{"formula": "TS2 structure on the Sn–O cleavage pathway of Sn(OH)F2-OSn(OH)3 (a molecular model of SnO2) reacting with HF in water", "case": "3 further explicit waters, etchant at 1 mol/L, a path on which the metal first binds the new group; at this point: Sn-O breaks", "xc": "ωB97M-V/SMD//B3LYP-D4", "Sn(central)–O(leaving) Wiberg index": 0.04, "partial charge on the central Sn from IAO population analysis [e]": 2.09, "charge of the departing O atom in the intrinsic atomic orbital basis [e]": -0.89}
{"formula": "first transition state of Sn-O bond breaking in the aqueous etching of SnO2 by H3PO4 (modeled with the Sn(OH)3-OSn(OH)3 cluster)", "case": "3 further explicit waters, etchant at 1 mol/L, a path on which the metal first binds the new group; at this point: Sn-O forms and H transfer", "xc": "ωB97M-V/SMD//B3LYP-D4", "remark": "the vibrations don't confirm a saddle", "Sn(central)–O(leaving) Wiberg index": 0.48}